DFT results

According to r²SCAN, a Ga atom (neighbours O at 1.90, 1.92, 2.04 and 2.05 Å; H at 1.55 Å; nearest metal In at 2.93 Å; 1.55 Å from the defect) at interstitial H (charge -1; as H on metal; nearest metals Ga at 1.5 Å, Zn at 2.7 Å, Ga at 2.8 Å, Ga at 3.0 Å and In at 3.0 Å) in low-density a-InGaZnO4 (ρ = 5.24 g/cm³) (remark: such values missed their lab check; a learned potential made the glass; usually not the lowest form at this charge) has a nuclear quadrupole coupling constant C_Q of ⁷¹Ga of -39.0 MHz and a quadrupole asymmetry parameter η of 0.37.